Calculations on anatase TiO2 (101) (bulk I41/amd, free-standing slab, 6 cation layers) (2×1 cell, bare, doped with 1 Be for Ti and 1 O vacancy per 39 Å² cell, dopants in the second cation layer) with r2SCAN on r2SCAN+rVV10 geometries (remark: the same calculation in r2SCAN+rVV10 missed its lab check) yield an E_seg of Be from mid-film, negative = favorable of -0.173 eV per Be. Calculations on a polar o-phase (Pca21) HfO2 (001) film with 6 layers of metal ions and vacuum on both sides (polar axis c, 1×2 cell, with 2 × (OH⁻ added on the positive face and H⁺ added on the negative face), doped with 1 Be for Hf and 1 O vacancy per 52 Å² cell, dopants in the outermost cation layer at the polarization's positive face) with r2SCAN on r2SCAN+rVV10 geometries (remark: the same calculation in r2SCAN+rVV10 missed its lab check; includes a lasting rearrangement of the host; includes a rearrangement of a face with the dopants in the middle) yield an E_seg of Be from mid-film, negative = favorable of -0.431 eV per Be.